{"compound": "YGe2", "space_group": "Cmmm", "method": "r²SCAN", "DOS at the Fermi level [per eV per atom]": 0.39}
{"compound": "strontium rhodium boride SrRh₄B₄", "space_group": "P4₂/n", "method": "r²SCAN", "E_form [eV atom⁻¹]": -0.55}
{"compound": "Al2VBr8", "space_group": "C2/c", "method": "r2SCAN+U+rVV10 shifted to the HSE06 gap", "n(589 nm) for E ⊥ bc": 1.83, "n (E ∥ b, λ = 589 nm)": 1.85, "refractive index for 589 nm light polarised parallel to the c-axis": 1.87}
{"compound": "C10H19N2O4P", "space_group": "P21", "method": "r2SCAN+rVV10", "2p orbital population per O atom (occupied states)": 4.6, "O 2p-band center vs. VBM (occupied states) [eV]": -3.51, "2p orbital population per N atom (occupied states)": 4.1, "N 2p-band center vs. VBM (occupied states) [eV]": -3.89}
{"compound": "LaMg2Sb2", "space_group": "P-3m1", "method": "r2SCAN+rVV10", "calculated band gap Eg [eV]": 0.00}
{"compound": "InIrSe3", "space_group": "C2/m", "method": "r2SCAN+rVV10 shifted to the HSE06 gap", "refractive index in the long-wavelength limit": 3.67, "high-frequency dielectric constant ε∞": 13.5, "real refractive index (589 nm)": 3.96, "birefringence in the long-wavelength limit": 0.532, "double refraction for 589 nm light": 1.686, "photon energy at which the direct absorption coefficient reaches 1 μm⁻¹ [eV]": 1.16}
{"compound": "C₁₂H₈CoN₂O₆", "space_group": "C2/c", "method": "r2SCAN+rVV10", "bandgap pressure coefficient αP [meV/GPa]": 23.0, "calculated band-gap deformation potential dE_g/d ln V [eV]": -0.50, "calculated logarithmic volume derivative of the minimum direct bandgap [eV]": -0.51, "volume dependence of the magnetic moment, ∂ln m/∂ln V": -0.08, "bulk modulus −V(∂P/∂V) [GPa]": 21.8}
{"compound": "strontium copper gold antimonide Sr₂CuAu₃Sb₄", "space_group": "P-4m2", "method": "r2SCAN+rVV10", "electric field gradient (EFG) Vzz at strontium nuclei [×10²¹ V/m²]": 1.42, "ηQ(Sr)": 0.09, "absolute value of eQV_zz/h at the strontium nucleus [MHz]": 10.5, "highest Sr NQR frequency [MHz]": 1.75, "electric field gradient (EFG) Vzz at copper nuclei [×10²¹ V/m²]": -1.11, "ηQ(Cu)": 0.00}
{"compound": "nickel manganese selenide NiMnSe₄", "space_group": "P2/m", "method": "r2SCAN+rVV10", "second-order elastic constant C46 [GPa]": -8.1}
{"compound": "C₂₃H₂₂O₅", "space_group": "P1", "method": "r2SCAN+rVV10", "effective electron mass in the a direction [m₀]": 2.5, "effective mass of electrons at an angle of 6° to [01−1] [m₀]": 18}
{"compound": "BaSn3Sb2", "space_group": "C2/m", "method": "r2SCAN+rVV10", "unscreened plasma frequency [eV]": 2.72, "Fermi-surface rms average of vF [×10⁵ m/s]": 4.90, "product of resistivity and mean free path [×10⁻¹⁶ Ω m²]": 35.7, "lowest plasma frequency ωp [eV]": 1.62, "maximum plasma frequency [eV]": 3.30, "figure of merit ρλ along the optimal transport axis [×10⁻¹⁶ Ω m²]": 25.6}
{"compound": "La2AgIn3", "space_group": "P3m1", "method": "r²SCAN", "5d orbital population per La atom (occupied states)": 2.1, "barycentre of the filled part of the La 5d band referenced to the Fermi energy [eV]": -2.09, "4f orbital population per La atom (occupied states)": 0.1, "barycentre of the filled part of the La 4f band referenced to the Fermi energy [eV]": -1.45, "4d orbital population per Ag atom (occupied states)": 9.7, "barycentre of the filled part of the Ag 4d band referenced to the Fermi energy [eV]": -4.92}
{"compound": "Zr-Fe-Co compound ZrFeCo", "space_group": "Imma", "method": "r²SCAN", "Zr magnetic moment [Bohr magnetons]": -0.53, "Fe magnetic moment [Bohr magnetons]": 2.56, "Co magnetic moment [Bohr magnetons]": 1.37}
{"compound": "ordered MgIn₄.₅Ga₀.₅", "space_group": "P4/mmm", "method": "r²SCAN", "4p orbital population per Ga atom (occupied states)": 1.7, "barycentre of the filled part of the Ga 4p band referenced to the Fermi energy [eV]": -3.60}
{"compound": "Rh-Pd-Pt compound RhPd₂Pt", "space_group": "P6₃/mmc", "method": "r²SCAN", "imaginary part of the dielectric constant due to interband transitions at 0.5 eV": 201, "imaginary part of the dielectric constant due to interband transitions at 0.75 eV": 119, "imaginary part of the dielectric constant due to interband transitions at 1 eV": 67, "imaginary part of the dielectric constant due to interband transitions at 1.25 eV": 41, "imaginary part of the dielectric constant due to interband transitions at 1.5 eV": 31, "imaginary part of the dielectric constant due to interband transitions at 2 eV": 21}
{"compound": "Y-Pt-Ag-Al compound Y₂Pt₃AgAl₄", "space_group": "P-4m2", "method": "r²SCAN", "optical dielectric constant (real part, 633 nm)": -9.7, "imaginary permittivity ε″ at 633 nm": 13}
{"compound": "zinc aluminum telluride", "space_group": "I-4", "method": "r2SCAN+rVV10", "shortest Al–Te bond length [Å]": 2.63, "shortest Zn–Te bond length [Å]": 2.65}
{"compound": "lanthanum yttrium iridium germanide LaYIrGe₂", "space_group": "C2/m", "method": "r²SCAN", "volume per atom [Å³ per atom]": 23.1}
{"compound": "Hf-Rh-Pt compound Hf₂RhPt₅", "space_group": "Pbam", "method": "r²SCAN", "calculated band gap Eg [eV]": 0.00}
{"compound": "Cs-Cd-Bi compound Cs₄CdBi₂", "space_group": "R-3m", "method": "r2SCAN+rVV10", "splitting of the top two valence bands [eV]": 0.23}
{"compound": "La-Co-Ga compound La₄Co₄Ga", "space_group": "C2/m", "method": "r²SCAN", "largest sphere-integrated spin magnetisation [Bohr magnetons]": 1.49}
{"compound": "LaZnGa6", "space_group": "P4/mmm", "method": "r²SCAN", "hyperbolic spectral bandwidth Δ(ħω) [eV]": 0.00, "mean ε2 over 800–2500 nm (interband only, no Drude term)": 37}
{"compound": "ZnMnZrS4", "space_group": "Imma", "method": "r²SCAN", "absolute value of eQV_zz/h at the manganese nucleus [MHz]": 18.6, "highest Mn NQR frequency [MHz]": 5.52, "electric field gradient (EFG) Vzz at zirconium nuclei [×10²¹ V/m²]": -2.94, "ηQ(Zr)": 0.88, "absolute value of eQV_zz/h at the zirconium nucleus [MHz]": 12.5, "highest Zr NQR frequency [MHz]": 3.38}
{"compound": "WPd6Cu5", "space_group": "Cmmm", "method": "r²SCAN", "W 5d projected DOS at the Fermi level (states/eV per W atom)": 1.51, "Pd 4d projected DOS at the Fermi level (states/eV per Pd atom)": 0.28, "Cu 3d projected DOS at the Fermi level (states/eV per Cu atom)": 0.17}